First-principles data

1. Sn interstitial in a-TiN, relaxed from the largest voids, mean over sites: RPBE on r2SCAN geometries (remark: not checked against measurements; a learned potential made the glass; the glass settled further at some sites; an estimate, as the glass settled further at some sites) solution energy relative to bulk Sn 2.16 eV
2. uptake of one C2H2O4 molecule by [WO(OH)3(H2O)2](aq) to produce [WO(C2O4)(OH)(H2O)2](aq) with loss of 2 H2O, ligand, in any protonation state: oxalate: r2SCAN-D4/SMD//B3LYP-D4 with no outer waters (remark: not checked against measurements, and ωB97M-V/SMD's mean absolute error on binding constants is 9.3 log units) common logarithm of the reaction equilibrium constant at 25 °C 9.5